Calculated properties

PET-MAD (a learned potential) gives Si hopping along Si³⁺-O-Si⁴⁺ at a Si(110)/SiO2 interface, model A (across 1: Si-O-Si 125°) at -0.1% strain a formation energy (reference: atom in c-Si) of 3.13 eV, a reaction energy of the hop of 0.262 eV and a migration barrier of 0.416 eV.